Compound, Symmetry, Case, Method, Formation energy [eV]
Pd6AuCu2Sn3, Pmmm, "neutral Cu antisite on the Sn site (next to 2 Au, 2 Cu and 8 Pd), 24-atom supercell, referenced to the pure elements", PET-OMat-S (machine-learned potential), 0.60